DFT results

Formula & Space group & System & Theory & Remark & Isotropic ¹⁷⁷Hf hyperfine coupling a [MHz] & Axial ¹⁷⁷Hf hyperfine coupling b (A∥ = a + 2b) [MHz] \\
\hline
HZO & Pc, no. 7 & Al-H pair (Al$_{\mathrm{Zr}}$–H$_{\mathrm{i}}$), polar orthorhombic phase, Hf and Zr in alternate (001) planes, charge +1, spin 1/2, about C1 symmetry, nucleus: Hf with 7 O at 2.05 to 2.27 Å, 2.11 Å from the atom with the most spin & HSE06 & a lower, rearranged state exists; the isotropic part lacks core polarization & -13.8 & -0.39 \\